DFT results

We ran DFT-PBEsol on GaAl4As5 [I-4] and found that its theoretical widest gap near the Fermi level is 1.341 eV and its theoretical gap between filled and empty levels is 1.341 eV. We ran DFT-PBE on a Sb-on-Si substitution (Sb_Si) (site 3 of 3) in ordered Ge1.5Si1.5N4 [Pm, #6] (1 of 6 replaced) and found that its theoretical widest gap near the Fermi level is 1.591 eV and its theoretical gap between filled and empty levels is 0.000 eV. We ran r2SCANh on a neutral vacant Ga site (Va_Ga) (site 2 of 2) in ScInGa2O6 [R3, #146] (40-atom supercell) and found that its theoretical widest gap near the Fermi level is 2.689 eV, its theoretical gap between filled and empty levels is 1.499 eV, its net spin moment of the cell is 3 μB and its largest spin moment on one atom is 0.574 μB. Measurements on undoped AlN (wurtzite, P63mc) find a band gap of 6.2 eV (300 K, direct). When a neutral vacant Al site (Va_Al) in wurtzite aluminum nitride [P6_3mc, #186] (36-atom supercell) is calculated with HSE06@PBE, the theoretical widest gap near the Fermi level is 3.221 eV, the theoretical gap between filled and empty levels is 0.912 eV, the net spin moment of the cell is 3 μB and the largest spin moment on one atom is 0.223 μB. When ordered Hf0.25Ti0.75O2 [Cm, #8] is calculated with DFT-PBEsol, the theoretical widest gap near the Fermi level is 2.889 eV and the theoretical gap between filled and empty levels is 2.889 eV. When ordered In0.5Ga0.5P0.5As0.5 [I2_12_12_1, #24] is calculated with MS2, the theoretical widest gap near the Fermi level is 0.581 eV and the theoretical gap between filled and empty levels is 0.581 eV. Experimentally, undoped S (Fddd) has a band gap of 2.6 eV (300 K). We ran DFT-PBE on substitutional Sb (Sb_S) in S (sulphur) [P3_221, #154] (1 of 27 replaced) and found that its theoretical widest gap near the Fermi level is 0.884 eV and its theoretical gap between filled and empty levels is 0.676 eV. When CuInPI [I212121] is calculated with r2SCAN+D3(BJ)-ATM, the theoretical widest gap near the Fermi level is 0.572 eV and the theoretical gap between filled and empty levels is 0.572 eV. We ran DFT (r2SCAN) on MnS [R-3m] and found that its theoretical widest gap near the Fermi level is 1.397 eV and its theoretical gap between filled and empty levels is 1.397 eV. When a neutral N vacancy (next to 1 Al) in In7AlN8 [P-42m] (32-atom cell) is calculated with DFT-PBE, the theoretical widest gap near the Fermi level is 0.768 eV and the theoretical gap between filled and empty levels is 0.000 eV. When ordered Cd0.5Zn0.5S0.75Se0.25 [P3m1, #156] is calculated with HSE06+D3(BJ), the theoretical widest gap near the Fermi level is 1.910 eV and the theoretical gap between filled and empty levels is 1.910 eV. When a neutral O vacancy (site 1 of 3) in Hf3SnO8 [Immm] (24-atom cell) is calculated with PBE0@PBE, the theoretical widest gap near the Fermi level is 3.908 eV and the theoretical gap between filled and empty levels is 3.908 eV. We ran HSEsol on a Cr-on-Ge substitution (Cr_Ge) in GeSi2N4 [Cc, #9] (1 of 4 replaced) and found that its theoretical widest gap near the Fermi level is 2.504 eV, its theoretical gap between filled and empty levels is 2.504 eV, its net spin moment of the cell is 2 μB and its largest spin moment on one atom is 1.908 μB. When ordered GaTe0.25Se0.75 [P3m1, #156] is calculated with r2SCAN0, the theoretical widest gap near the Fermi level is 2.250 eV and the theoretical gap between filled and empty levels is 2.250 eV. When Be2Zn3Se2Te3 [Cm, #8] is calculated with hybrid DFT (HSE06), the theoretical widest gap near the Fermi level is 1.763 eV and the theoretical gap between filled and empty levels is 1.763 eV. When a N-on-O substitution (N_O) (site 2 of 2) in Mg2TiGeO6 [R3, #146] (1 of 24 replaced) is calculated with DFT-PBE, the theoretical widest gap near the Fermi level is 1.859 eV and the theoretical gap between filled and empty levels is 1.041 eV.